r2SCAN with spin–orbit coupling gives electrons in Pb5ZrTi4O15 (Cmm2) a Seebeck coefficient at 300 K (doping 1e+18 per cm³) of -605 μV/K, a Seebeck coefficient at 300 K (doping 1e+19 per cm³) of -407 μV/K, a Seebeck coefficient at 300 K (doping 1e+20 per cm³) of -214 μV/K and a Seebeck coefficient at 300 K (doping 1e+21 per cm³) of -41 μV/K. hybrid DFT (HSE06) gives holes in TmNiSb (F-43m) a Seebeck coefficient at 300 K (doping 1e+18 per cm³) of 441 μV/K, a Seebeck coefficient at 300 K (doping 1e+19 per cm³) of 247 μV/K, a Seebeck coefficient at 300 K (doping 1e+20 per cm³) of 89 μV/K and a Seebeck coefficient at 300 K (doping 1e+21 per cm³) of 23 μV/K. HSE06 with spin–orbit coupling gives holes in C40 CrSi2 (P6222) a Seebeck coefficient at 300 K (doping 1e+18 per cm³) of 622 μV/K, a Seebeck coefficient at 300 K (doping 1e+19 per cm³) of 424 μV/K, a Seebeck coefficient at 300 K (doping 1e+20 per cm³) of 232 μV/K and a Seebeck coefficient at 300 K (doping 1e+21 per cm³) of 87 μV/K. HSE06 with spin–orbit coupling gives holes in As5Te7I (Cm) a Seebeck coefficient at 300 K (doping 1e+18 per cm³) of 557 μV/K, a Seebeck coefficient at 300 K (doping 1e+19 per cm³) of 361 μV/K, a Seebeck coefficient at 300 K (doping 1e+20 per cm³) of 176 μV/K and a Seebeck coefficient at 300 K (doping 1e+21 per cm³) of 23 μV/K. HSE06 with spin–orbit coupling predicts that holes in Sr3Ge2N2 (P21/m) has a Seebeck coefficient at 300 K (doping 1e+18 per cm³) of -3 μV/K, a Seebeck coefficient at 300 K (doping 1e+19 per cm³) of -3 μV/K, a Seebeck coefficient at 300 K (doping 1e+20 per cm³) of -3 μV/K and a Seebeck coefficient at 300 K (doping 1e+21 per cm³) of -4 μV/K. r2SCAN with spin–orbit coupling gives holes in AgCN4H4 (P-1) a Seebeck coefficient at 300 K (doping 1e+18 per cm³) of 602 μV/K, a Seebeck coefficient at 300 K (doping 1e+19 per cm³) of 404 μV/K, a Seebeck coefficient at 300 K (doping 1e+20 per cm³) of 211 μV/K and a Seebeck coefficient at 300 K (doping 1e+21 per cm³) of 58 μV/K. HSE06 with spin–orbit coupling predicts that electrons in orthorhombic AgTaO3 has a Seebeck coefficient at 300 K (doping 1e+18 per cm³) of -510 μV/K, a Seebeck coefficient at 300 K (doping 1e+19 per cm³) of -319 μV/K, a Seebeck coefficient at 300 K (doping 1e+20 per cm³) of -168 μV/K and a Seebeck coefficient at 300 K (doping 1e+21 per cm³) of -65 μV/K. r2SCAN with spin–orbit coupling predicts that electrons in Al4(P2S6)3 (C2) has a Seebeck coefficient at 300 K (doping 1e+18 per cm³) of -555 μV/K, a Seebeck coefficient at 300 K (doping 1e+19 per cm³) of -359 μV/K, a Seebeck coefficient at 300 K (doping 1e+20 per cm³) of -176 μV/K and a Seebeck coefficient at 300 K (doping 1e+21 per cm³) of -49 μV/K. HSE06 with spin–orbit coupling gives holes in ThReB4 (Cmmm) a Seebeck coefficient at 300 K (doping 1e+18 per cm³) of -4 μV/K, a Seebeck coefficient at 300 K (doping 1e+19 per cm³) of -4 μV/K, a Seebeck coefficient at 300 K (doping 1e+20 per cm³) of -4 μV/K and a Seebeck coefficient at 300 K (doping 1e+21 per cm³) of -6 μV/K. r2SCAN with spin–orbit coupling predicts that electrons in LuN (Fm-3m) (remark: The undoped crystal's own electrons and holes change the coefficient by 10 μV/K or more up to 10¹⁸ per cm³ at 300 K, up to 10¹⁹ at 600 K and up to 10²⁰ at 900 K, and the second set's often at heavier doping and lower temperature too. Those values hang on the gap, and on giving electrons and holes the same relaxation time. r2SCAN usually makes a gap too narrow) has a Seebeck coefficient at 300 K (doping 1e+18 per cm³) of -297 μV/K, a Seebeck coefficient at 300 K (doping 1e+19 per cm³) of -212 μV/K and a Seebeck coefficient at 300 K (doping 1e+20 per cm³) of -71 μV/K. r2SCAN with spin–orbit coupling predicts that electrons in La2SiO4(CO3) (P-1) (remark: The electrons are so heavy that they may hop rather than move in bands, which the calculation assumes) has a Seebeck coefficient at 300 K (doping 1e+18 per cm³) of -743 μV/K, a Seebeck coefficient at 300 K (doping 1e+19 per cm³) of -545 μV/K, a Seebeck coefficient at 300 K (doping 1e+20 per cm³) of -346 μV/K and a Seebeck coefficient at 300 K (doping 1e+21 per cm³) of -147 μV/K. r2SCAN with spin–orbit coupling gives holes in K4BaU3O12 (Im-3m) a Seebeck coefficient at 300 K (doping 1e+18 per cm³) of 581 μV/K, a Seebeck coefficient at 300 K (doping 1e+19 per cm³) of 384 μV/K, a Seebeck coefficient at 300 K (doping 1e+20 per cm³) of 195 μV/K and a Seebeck coefficient at 300 K (doping 1e+21 per cm³) of 61 μV/K.